First-principles data

Crystal; Space group; System; Theory; Remark; Surface energy [J/m²]
ordered Al₀.₇₅In₀.₂₅; I4/mmm; (100)-oriented surface, film 6.3 angstroms in thickness; LDA; doubtful: it includes the strain energy of another functional's geometry; 0.88